SiCl<sub>4</sub> on Ni/Si-terminated NiSi(111) + 1.9 Me-amd/nm² precoverage, 1.54 nm² cell, Me-amd: N,N'-dimethylacetamidinate | rev-vdW-DF2 (remark: the search may have missed a lower arrangement of the layer) | longest Cl-Si bond length within the adsorbate 2.04 Å